AuCaSb (space group #186) was studied in PET-OMat-S (machine-learned potential), where its bulk modulus K equals 45 GPa. FeNiPt8 (space group P2/m) was studied in PBEsol, where its D(E) averaged from about 0.4 eV below to about 0.4 eV above EF equals 1.201 states/eV per atom, its spin polarization near the Fermi level equals -10.71 %, its G_Hill equals 85.75 GPa, its polycrystalline Young's modulus (Hill) equals 232.5 GPa, its highest Γ-point phonon frequency of the simulation cell equals 278.2 cm⁻¹ and its largest on-site spin moment equals 3.087 μ_B. AuNi2CdN (space group #123) was studied in PBEsol, where its C33 equals 169.8 GPa, its C44 equals 14.08 GPa, its direction-averaged Drude plasma frequency equals 3.480 eV, its Drude plasma frequency for light polarized in the basal plane equals 3.431 eV, its c-axis Drude plasma frequency equals 3.576 eV and its direction-averaged ρλ equals 12.11 10⁻¹⁶ Ω m². Within r2SCAN, LiAgNaSb (space group #186) is found to have a heat of formation of -0.42 eV per atom.